| Crystal | Space group | Method | Remark | Enthalpy of formation [eV/atom] | experiment |
|---|---|---|---|---|---|
| NaClF | #139 | PBEsol+D3 | - | -1.97 | - |
| U₃O₈ | #162 | MACE-MPA-0 (machine-learned potential) | - | -3.11 | U3O8 (alpha): formation enthalpy -3574.8 kJ/mol (298 K) |
| Ca₂TiRh₃ | #166 | DFT (PBEsol) | - | -0.49 | - |
| SnGeS₃ | #162 | MS2 | doubtful: it includes the strain energy of another functional's geometry | -0.33 | - |
| BeHgZn₂S₃Se | #8 | HSE06 hybrid DFT | - | -0.73 | - |
| CrInAl₂ | #139 | PET-OMat-S (machine-learned potential) | - | 0.12 | - |
| NiGe₄ | #152 | DFT (PBEsol) | - | -0.06 | - |
| CsNaGeF₆ | #149 | HSE06 hybrid DFT | - | -2.86 | - |
| MgAgAlSe₃ | #9 | HSE06 hybrid DFT | - | -0.97 | - |
| HfSnPt₂Se₈ | #10 | DFT-LDA | doubtful: it includes the strain energy of another functional's geometry | -0.56 | - |
| BaNi2Ga | P63/mmc | TM | doubtful: it includes the strain energy of another functional's geometry | -0.26 | - |
| SrNb₂O₆ | #162 | DFT (PBEsol) | - | -2.96 | - |